{"formula": "MgIn2Te3", "sg": "P3m1", "xc": "r2SCAN+rVV10", "net magnetic moment μ [Bohr magnetons per atom]": 0.0}
{"formula": "CsCd2AsI2", "sg": "P-4m2", "xc": "HSE", "computed E_gap [eV]": 2.0}
{"formula": "HfZr2Au", "sg": "P42/mmc", "xc": "r²SCAN", "crystal density [g cm⁻³]": 11.22, "signed distance to the hull of all other phases (positive above) [meV atom⁻¹]": 17, "cohesive energy of the solid [eV atom⁻¹]": 5.64, "density of states at the Fermi energy [per eV per atom]": 0.95}
{"formula": "Rb2BaHgSb2", "sg": "Pmc21", "xc": "r2SCAN+rVV10", "mean atomic volume [A^3/atom]": 38}
{"formula": "Be7NbO9F", "sg": "C2", "xc": "at 0 K, r2SCAN", "largest component of the clamped Pockels tensor [pm/V]": 5.26, "maximum clamped n³r/ε (ε along the applied field) [pm/V]": 1.58, "clamped n³r along the optimal direction [pm/V]": 35.9}
{"formula": "HfNbMo4", "sg": "Cmmm", "case": "spin-paired calculation", "xc": "r²SCAN", "crystal density [g cm⁻³]": 10.80, "cohesive energy of the solid [eV atom⁻¹]": 6.00, "density of states at the Fermi energy [per eV per atom]": 0.477}
{"formula": "BaIBr (barium bromoiodide)", "sg": "Pnma", "xc": "r2SCAN+rVV10", "formation enthalpy [eV atom⁻¹]": -2.4}
{"formula": "TaWO5(ClO2)", "sg": "P-1", "xc": "r²SCAN", "optical dielectric constant": 4.28, "lowest zone-centre optical mode frequency [cm⁻¹]": 46, "highest Γ-point phonon frequency including LO–TO splitting [cm⁻¹]": 992, "summed width of the hyperbolic frequency windows [cm⁻¹]": 748, "ω_min of the polar optical modes [cm⁻¹]": 67}